Simulation summary

- Sb4Te4SeS3 in P1: PET-OMAD-S+D3(BJ) (machine-learned potential) compression modulus 42 GPa
- Ga2In2S3Se3 in R3: PET-MAD-S 1.6+D3(BJ) (machine-learned potential) compression modulus 74 GPa
- SnZrCa2N4 in P2/m: MACE-MPA-0 (machine-learned potential) compression modulus 149 GPa
- Ni4Co3Fe8Mn in P4mm: DFT-PBEsol (remark: doubtful) compression modulus 198 GPa
- BaSbSe2F in P2_1/c: rVV10 compression modulus 27 GPa
- ZrTi2In5 in I4/mmm: PET-OMat-S (machine-learned potential) compression modulus 80 GPa
- Sn2AgSb in R-3m: DFT-PBEsol compression modulus 62 GPa
- VSc2AsO8 in I-4m2: DFT-HSE06 compression modulus 162 GPa
- Al10CuCoW4 in P4/mmm: PET-OMat-S (machine-learned potential) compression modulus 150 GPa
- LuScC3N6 in R3: DFT-r2SCAN compression modulus 68 GPa
- CaZrAsPO8 in Cm: DFT-PBEsol compression modulus 60 GPa
- InAlO3 in C2/m: MACE-MPA-0 (machine-learned potential) compression modulus 141 GPa
- CdZr2Mg2 in I4/mmm: MACE-MPA-0 (machine-learned potential) compression modulus 62 GPa
- HfMn4As2 in P42/mnm: MACE-MPA-0 (machine-learned potential) compression modulus 128 GPa
- BiNa2Cs in P-3m1: DFT-PBEsol compression modulus 12 GPa
- Pt12CoNi2 in I4/m: SevenNet-l3i5 (machine-learned potential) compression modulus 262 GPa